First-principles data

r²SCAN+rVV10 gives Re(0001) surface a work function of 5.11 eV.
ωB97M-V//ωB97X-D3(BJ) gives the gas-phase dissociative ionization e⁻ + AsHEt → AsH⁺ + C2H5 + 2 e⁻ (remark: not checked against measurements) a thermochemical threshold energy at 0 K of 11.82 eV.
DD-PBE0 gives an O vacancy in amorphous In-Ga-Zn oxide (In:Ga:Zn = 4:1:1) (174-atom sample no. 4) (remark: a learned potential made the glass; not checked against measurements; corrected for the glass's own relaxation) a transition level below conduction band (+2/0, between each charge's most stable site) of -0.46 eV.
r²SCAN ΔSCF on r²SCAN+rVV10 geometries gives a Si atom (bonded to 3 Cl and Si) of intact adsorbed Si2Cl6 on (-111)-oriented monoclinic HfO2 after surface hydroxylation (2.3 × 10¹⁴ terminal and 2.3 × 10¹⁴ bridging OH groups/cm²) (coverage 0.76 per nm²) (remark: not checked against measurements; partly dissociated, with a bond stretched by over 18%; at best metastable, as a reacted form is lower) a core-level Si 2p3/2 binding-energy shift (relative to Si bonded to 3 Cl and Si in gaseous Si2Cl6) of -2.08 eV, an initial-state part of the Si 2p3/2 shift (relative to Si bonded to 3 Cl and Si in gaseous Si2Cl6) of -1.10 eV and a final-state (screening) part of the Si 2p3/2 shift (relative to Si bonded to 3 Cl and Si in gaseous Si2Cl6) of -0.98 eV.
ωB97M-V//ωB97X-D3(BJ) gives electron-impact ion-pair formation from gas-phase PtF5 giving PtF4⁺ and F⁻ (remark: not checked against measurements) a thermochemical threshold energy at 0 K of 10.71 eV.
r²SCAN+rVV10 + spin-orbit coupling gives free-standing 2H-WTe2 monolayer with Cl at the Te site (remark: depends on the cell's size; a carrier spreads over the cell; such values missed their lab check) a transition level above valence band (+1/0) of 0.53 eV, a transition level below conduction band (+1/0) of 0.33 eV, a transition level relative to the vacuum level (+1/0) of -4.06 eV, a transition level above valence band (0/-1) of 0.77 eV, a transition level below conduction band (0/-1) of 0.08 eV and a transition level relative to the vacuum level (0/-1) of -3.82 eV.
r²SCAN-D4//PBE0-D3(BJ) predicts that the gas-phase reaction SiCl4(NHMe2) → SiCl4 + HNMe2 (remark: not checked against measurements) has a bond dissociation enthalpy at 298 K of 16.8 kJ/mol.
RPBE//rev-vdW-DF2 gives the reaction Cu(P(CH3)3)(acac)* → Cu(acac)* + P(CH3)3* on Al-terminated θ-CuAl2(001) (acac: acetylacetonate) (remark: this method puts whole depositions too far uphill; a bond is so stretched that an adsorbate may be little more than its pieces; the surface itself rearranges) a reaction energy (each species adsorbed separately) of 0.08 eV.
HISS + transition-state theory with a kT/h prefactor predicts that ordinary oxygen site in the vicinity of the interface of amorphous SiO2 on amorphous InGaZnO4, model #2 (5.7 Å into the amorphous SiO2 from interface 2, total charge +1, reaction: O-H → H on another O, sought towards the channel's middle) (remark: one path at one site in one model; not checked against measurements) has a log10 of the zero-point-corrected reverse rate per second (at 125 °C) of 9.6 and a log10 of the zero-point-corrected reverse rate per second (at 400 °C) of 11.2.
PBE0-D3(BJ)/SMD//B3LYP-D4 gives the aqueous-phase scission of the Si-O linkage by HCl in the Si(CH3)(OH)2-OSiH3 cluster representing a low-κ SiCOH dielectric (3 further explicit waters, etchant at 1 mol/L, its parts already together, an alternative to the lowest path found, direct path with no adduct) (remark: this method missed its lab check) a Gibbs energy barrier at 25 °C (largest rise from the reactants or any minimum reached first) of 92.7 kJ/mol.
RPBE gives diffusion of the Mg(Ir)-v(Ir) complex in face-centered cubic iridium (path: the lowest for long-range travel) a migration barrier of 2.51 eV.
r²SCAN+rVV10 gives BaZrO3 with the perovskite structure ((001) film at 0% biaxial strain, space group I4/mcm, pseudocubic axes a ≤ b) (remark: not checked against measurements; its symmetry isn't settled) a lattice constant a of 4.194 Å, a lattice constant b of 4.194 Å, a lattice constant c of 4.196 Å, a volume per formula unit of 73.81 Å³ and a mean bond angle at the anions that join octahedra of 176.8 degrees.
r²SCAN gives ferroelectric orthorhombic (Pca2_1) ZrO2 with 3.12% uncompensated oxygen vacancies (per O site) ((111) film at -2% biaxial strain, Zr32O62 cell) (remark: not checked against measurements) a mean static permittivity (at fixed strain) of 24.5, a static permittivity normal to the film (at fixed strain) of 25.9, a mean optical permittivity of 5.48, a static permittivity along the long axis a (at fixed strain) of 21.2, a static permittivity along b (at fixed strain) of 25.7 and a static permittivity along the polar axis c (at fixed strain) of 26.6.
r²SCAN gives an In atom (with a share of the trapped electrons; neighbours O at 2.09, 2.22, 2.25 and 2.47 Å; nearest metal Zn at 2.91 Å; 3.88 Å from the defect) at an O vacancy holding one H (charge -1; as H on metal; the missing O was bonded to 1 In and 3 Zn; nearest metals Zn at 2.0 Å, Zn at 2.1 Å, Zn at 2.4 Å, In at 2.5 Å and Zn at 3.1 Å) in In-Zn-O in the amorphous phase (In:Zn at. ratio 1:3) (remark: such values missed their lab check, which had only other elements; a learned potential made the glass; it may ionize in a larger cell; metals trap two of the electrons, and in HSE06 such forms are almost never as stable as charge +1; includes a lasting rearrangement of the glass) a quadrupole coupling C_Q of ¹¹⁵In of -250 MHz and a field-gradient asymmetry η of 0.76.
r²SCAN predicts that a Ga atom (bonded to 4 O; 3.89 Å from the defect) at an O vacancy holding two H (charge +2; as one H on metal and a hydroxyl; the missing O was bonded to 1 Ga and 3 Zn; nearest metals Ga at 1.9 Å, Zn at 1.9 Å, Zn at 2.1 Å, Zn at 2.8 Å and Zn at 3.3 Å) in Ga-Zn-O in the amorphous phase (Ga:Zn at. ratio 1:2) (remark: such values missed their lab check; a learned potential made the glass; the sign means little, as η is near 1) has a quadrupole coupling C_Q of ⁷¹Ga of -16.2 MHz and a field-gradient asymmetry η of 0.99.
r²SCAN+rVV10 predicts that a free-standing (100) film of 8 cation layers cut from rock salt (Fm-3m) AlN (bare) (remark: not checked against measurements) has a surface stress along the cell's 2.85 Å edge (positive if tensile) of 6.13 N/m, a surface stress perpendicular to the cell's 2.85 Å edge (positive if tensile) of 6.13 N/m and a magnitude of the shear surface stress along the cell's 2.85 Å edge of 0.00 N/m.
rev-vdW-DF2 predicts that an ordered monolayer of the carboxylic acid C11H5F17O2 (R-COOH → RCOO* + ½ H2, R = 1H,1H,2H,2H-perfluorodecyl) on bare TiN(100) surface (3.2 molecules per nm², 2 per cell) (remark: this kind of calculation missed its lab check) has a monolayer thickness (from the uncoated surface's top atom to the molecules', not counting H) of 14.7 Å.
ωB97X-D3(BJ) predicts that gaseous Te(vinyl)2⁺ (doublet, cation of: divinyltellurium) has a zero-point energy of 2.303 eV.
GGA-PBEsol gives orthorhombic antipolar Hf0.5Zr0.5O2 (space group No. 61, Pbca) containing titanium on 6.25% of its cation sites (clamped to the polar phase's (001) plane at -2% biaxial strain, in its own lowest orientation, one quasi-random Hf15Zr15Ti2O64 cell) (remark: not checked against measurements) an energy relative to the polar Pca21 film of -37.0 meV per formula unit.
harmonic transition-state theory on RPBE//rev-vdW-DF2 gives the reaction acac* → CH3C(O)CHC(CH2)O* + H* on Si-terminated CoSi2(111) (acac: acetylacetonate) a log10 of the forward rate constant in s⁻¹ (200 °C) of 4.7, a log10 of the forward rate constant in s⁻¹ (300 °C) of 5.9, a log10 of the forward rate constant in s⁻¹ (400 °C) of 6.8 and a log10 of the backward rate constant in s⁻¹ (300 °C, per site at unit coverages) of 5.7.
HSE06-D3(BJ)//r²SCAN+rVV10 gives the reaction O-H* + AlHMe2 → O-AlMe2* + H2 (first ligand exchange) on (101) surface of α-cristobalite SiO2 with 4.9 Q³ silanols per nm² (1.63 nm² cell) (remark: r2SCAN+rVV10 missed its lab check on barriers) an activation barrier (from the adsorbed state) of 0.69 eV, a transition-state energy (relative to the separated reactants) of -0.68 eV and a reverse barrier (from the adsorbed products) of 1.45 eV.
harmonic transition-state theory on optB88-vdW//rev-vdW-DF2 gives the surface reaction NH3* + Br* → NH2* + HBr* on the Al-terminated Al3Ta(110) surface (remark: the same calculation in rev-vdW-DF2 missed its lab check on barriers) a log10 of the backward rate constant in s⁻¹ (300 °C, per site at unit coverages) of 9.3.
scalar-relativistic Hartree-Fock predicts that the H + Sb system (two neutral atoms in free space) (lowest electronic state found, relative to the separate atoms) (remark: not checked against measurements) has an interaction energy (0.6 Å apart) of 72.22 eV, an interaction energy (0.7 Å apart) of 44.98 eV, an interaction energy (0.8 Å apart) of 28.34 eV, an interaction energy (0.9 Å apart) of 17.53 eV, an interaction energy (1 Å apart) of 10.37 eV and an interaction energy (1.1 Å apart) of 5.662 eV.
PBEsol at r²SCAN's lattice predicts that the O interstitial in beta-trisilicon tetranitride [P6_3/m] (charge +1, C1 symmetry, local vibrational mode: the only one, mainly a stretch of N-O) has a harmonic wavenumber of 1246 cm-1.